PBEsol gives a (100) film of SrMgAg (about 9 Å thick (on the ordered crystal's own axes), with Cd for the outermost Ag) a ⟨dNN⟩ of 3.009 Å, a vertical distance between the top and bottom atoms of 6.783 Å and a nearest-neighbour separation between a substitutional atom and the host film of 2.904 Å. HSE06 gives Rb2Li2Zn2TeS3 (C2) a mean separation ⟨d⟩ between tellurium and its 4 closest neighbors of 2.694 Å and a mean separation ⟨d⟩ between sulfur and its 4 closest neighbors of 2.415 Å. PBEsol gives the (0001) surface of Au2CuZn4 (R-3m) (20.4 Å film) (remark: doubtful) a work function of 4.30 eV. HSE06 gives the (010) surface of CdHg4SSe4 (Imm2) (6.5 Å film) an ionization potential of 5.76 eV. HISS gives Si substituting for Ge (9-fold site) in Y2Sc4Ge3O2 (I4/mmm) (8.33% Si) an average DOS within approximately ±0.4 eV of the Fermi level of 0.400 states/eV per atom. GAM gives TiTaNbRh (110) (F-43m) (6.7 Å film) (remark: doubtful) an average DOS within approximately ±0.2 eV of the Fermi level of 1.302 states/eV per atom. r2SCAN gives the neutral Pd vacancy (V_{Pd}) in Mn3Pd4Zn (I4/mmm) (32-atom cell, from the pure elements) a defect formation energy of 1.90 eV. BEEF-vdW gives a 2D slab of NiTa2S6 (C2/m) (1 layer) (remark: doubtful: it includes the strain energy of another functional's geometry) an E_form of -0.83 eV/atom. r2SCAN+SOC gives the (100) surface of CaPt3P (I4mm) (4.0 Å film) a work function of 3.81 eV. PBEsol gives neutral Ga on the As site (Ga_{As}) (site 1 of 6) in Ga6AlAs6Sb (R3m) (42-atom cell, from the pure elements) (remark: doubtful) a defect formation energy of 1.62 eV. HSE06 gives LaCrOSe2 (010) (C2/m) (5.8 Å film) a largest local spin magnetic moment μ_spin of 3.649 μB. PET-OMAD-S (machine-learned potential) gives CdBe2SeS2 (Cc) a volume of 17.9 Å³/atom.